First-principles data

| crystal | space group | case | method | remark | result |
|---|---|---|---|---|---|
| diffusion of the pair of substitutional Sn and a vacancy on Al sites in bulk CsCl-type IrAl | - | - | RPBE | not checked against measurements | E<sub>m</sub> 2.22 eV |
| WSi2 | I4/mmm | Pd migration by the interstitial mechanism | PBEsol on r2SCAN geometries | not checked against measurements | migration barrier within the (001) plane 3.33 eV; upper limit on the migration energy for diffusion in all three dimensions 3.79 eV |
| HfC | Fm-3m | Pd migration by the vacancy mechanism, on C's site, paired with a vacancy of C | RPBE on r2SCAN geometries | not checked against measurements; activation energies built on it missed their lab check | migration energy for three-dimensional diffusion 3.38 eV; maximum saddle-point energy of the dopant-moving jumps, with the lowest dopant–vacancy pair as zero 1.70 eV |
| iridium monosilicide | Pnma, #62 | copper diffusion via vacancies, Ir-site species + V_Ir pair, cell setting with b < a < c | r2SCAN | not checked against measurements; an upper bound; activation energies built on it missed their lab check | energy barrier for migration parallel to [010] 3.16 eV; upper limit on the migration energy for diffusion in all three dimensions 3.20 eV; maximum saddle-point energy of the dopant-moving jumps, with the lowest dopant–vacancy pair as zero 2.36 eV |
| hafnium metal | P6<sub>3</sub>/mmc, #194 | germanium diffusion via vacancies, replacing hafnium, with a hafnium-site vacancy as its partner | r2SCAN | not checked against measurements | migration barrier within the (001) plane 0.86 eV; upper limit on the migration energy for diffusion in all three dimensions 1.07 eV; maximum saddle-point energy of the dopant-moving jumps, with the lowest dopant–vacancy pair as zero 0.86 eV; solute–vacancy binding energy (positive = attractive) 0.19 eV |
| Ta5N6 | P63/mcm | Co migration by the interstitial mechanism | optB86b-vdW on r2SCAN geometries | not checked against measurements; a lower path may be missing; may be a little too low, as the path may rely on the cell's periodic images | migration barrier within the (001) plane 3.50 eV; upper limit on the migration energy for diffusion in all three dimensions 6.34 eV; formation energy of the highest transition state for Co migration, referenced to bulk Co 6.12 eV |
| diffusion of the pair of substitutional C and a vacancy on N sites along the (10-12) twin boundary in WC-type TaN | - | - | RPBE | not checked against measurements | barrier height for diffusive migration along [1-210] 3.23 eV; barrier height for diffusive migration along [10-1-1] 4.04 eV; minimum migration barrier over directions, relative to the bulk value -0.74 eV; migration barrier in the easiest direction minus the bulk's, plus the segregation energy -2.23 eV |
| diffusion of the interstitial B along the Σ7 (321)[-111] symmetric tilt grain boundary in CsCl-type RuAl | - | - | RPBE | not checked against measurements | barrier height for diffusive migration along [-111] 0.96 eV; barrier height for diffusive migration along [1-45] 2.38 eV; minimum migration barrier over directions, relative to the bulk value -0.34 eV; migration barrier in the easiest direction minus the bulk's, plus the segregation energy -1.65 eV |
| Si2N2O | Cmc21 | K migration by the interstitial mechanism, path: the lowest for long-range travel along one line, charge +1 | r2SCAN | not checked against measurements | migration energy 0.90 eV; migration volume (positive if pressure raises the barrier) 1.4 Å^3; strain derivative of the migration barrier for biaxial strain in the (001) plane (tensile positive) -31 meV/%; strain coefficient of the migration energy under uniaxial tension along [100] 18 meV/% |
| molybdenum monophosphide | P-6m2, #187 | migration of the manganese interstitial | optB86b-vdW on r2SCAN geometries | not checked against measurements | energy barrier for migration parallel to [001] 1.23 eV; migration energy for three-dimensional diffusion 2.52 eV; formation energy of the highest transition state for Mn migration, referenced to bulk Mn 4.97 eV |
| diffusion of the pair of substitutional B and a vacancy on Si sites along the (131) twin boundary in C54 TiSi2 | - | taking a as the shortest and c as the longest cell axis | r2SCAN | not checked against measurements | barrier height for diffusive migration along [10-1] 1.60 eV; E<sub>m</sub> in the plane, perpendicular to [10-1] 1.68 eV; minimum migration barrier over directions, relative to the bulk value 0.63 eV; migration barrier in the easiest direction minus the bulk's, plus the segregation energy -1.03 eV |
| diffusion of the Si self-interstitial in bulk B20 CoSi | - | - | r2SCAN | this method missed its lab check; the defect's lowest form includes an antisite, and might come apart | E<sub>m</sub> 0.80 eV |
| columbium carbide | Fm-3m, #225 | migration of the platinum interstitial | PBEsol on r2SCAN geometries | not checked against measurements; the ideal crystal is unstable in this method | migration energy for three-dimensional diffusion 3.39 eV; formation energy of the highest transition state for Pt migration, referenced to bulk Pt 10.57 eV; E<sub>int</sub> − E<sub>min</sub>, with E<sub>int</sub> for the true interstitial and E<sub>min</sub> for the lowest-energy form, on a host site 1.43 eV; E<sub>m</sub> for the direct interstitial mechanism, solute never residing on a host site 1.96 eV |
| Ni2Al3 | P-3m1 | Sc migration by the vacancy mechanism, on Al's site, paired with a vacancy of Al | r2SCAN | not checked against measurements; an upper bound; activation energies built on it missed their lab check | migration barrier within the (001) plane 1.46 eV; upper limit on the migration energy for diffusion in all three dimensions 1.80 eV; maximum saddle-point energy of the dopant-moving jumps, with the lowest dopant–vacancy pair as zero 0.21 eV |
| diffusion of the interstitial B along the coincidence interface of Al-terminated θ-CuAl2(001) with O-terminated α-quartz SiO2(0001) | - | 3:5 supercell match, relative rotation 15°, with the strain (3.5% and -0.4%) applied to SiO<sub>2</sub> | r2SCAN | this method missed its lab check; an idealized interface; some host atoms leave their sites in the lowest form | barrier height for diffusive migration along [010] 1.43 eV; barrier height for diffusive migration along [-100] 1.43 eV; minimum migration barrier over directions, relative to the bulk value 1.14 eV; migration barrier in the easiest direction minus the bulk's, plus the segregation energy 0.18 eV |
| niobium diboride | P6/mmm, #191 | vanadium diffusion via vacancies, replacing niobium, with a niobium-site vacancy as its partner | r2SCAN | not checked against measurements; the ideal crystal is unstable in this method; activation energies built on it missed their lab check | migration barrier within the (001) plane 5.57 eV; upper limit on the migration energy for diffusion in all three dimensions 8.28 eV; maximum saddle-point energy of the dopant-moving jumps, with the lowest dopant–vacancy pair as zero 4.03 eV |